- gaseous As(iPr)Cl2, name: dichloro(isopropyl)arsine: binary-encounter-Bethe (BEB) theory on G0W0 levels//ωB97X-D3(BJ) (remark: this method missed its lab check) peak total electron-impact ionization cross section 19.6 Å²
- gaseous BF3(py), name: trifluoro(pyridine)boron: binary-encounter-Bethe (BEB) theory on Hartree-Fock orbitals with an ωB97M-V threshold (remark: this method missed its lab check) peak total electron-impact ionization cross section 14.5 Å²
- gaseous FeI(CO)4, name: tetracarbonyliodoiron: binary-encounter-Bethe (BEB) theory on G0W0 levels//ωB97X-D3(BJ) (remark: not checked against measurements) peak total electron-impact ionization cross section 20.2 Å², electron energy at the peak of the ionization cross section 88 eV
- gaseous InF3(py), name: trifluoro(pyridine)indium: binary-encounter-Bethe (BEB) theory on Hartree-Fock orbitals with an ωB97M-V threshold (remark: this method missed its lab check) peak total electron-impact ionization cross section 16.5 Å²
- gaseous ZrOBr, name: bromooxozirconium: binary-encounter-Bethe (BEB) theory on G0W0 levels//ωB97X-D3(BJ) (remark: not checked against measurements) peak total electron-impact ionization cross section 11.5 Å², electron energy at the peak of the ionization cross section 66 eV
- gaseous POCl, name: chlorooxophosphorus: binary-encounter-Bethe (BEB) theory on Hartree-Fock orbitals with an ωB97M-V threshold (remark: this method missed its lab check) peak total electron-impact ionization cross section 7.01 Å²
- gaseous Si(NMe2)2(OEt), name: bis(dimethylamido)(ethoxo)silicon: binary-encounter-Bethe (BEB) theory on G0W0 levels//ωB97X-D3(BJ) (remark: this method missed its lab check) peak total electron-impact ionization cross section 28.4 Å²
- gaseous ZrO(OH), name: hydroxooxozirconium: binary-encounter-Bethe (BEB) theory on G0W0 levels//ωB97X-D3(BJ) (remark: not checked against measurements) peak total electron-impact ionization cross section 9.16 Å², electron energy at the peak of the ionization cross section 76 eV